Calculations on the Ir-Ag-Cu-Al compound IrAgCuAl9 [No. 99] (+1.5% isotropic strain within the (001) plane) with MACE-MPA-0 (machine-learned potential) yield a mean atomic volume of 15.4 Å³ per atom.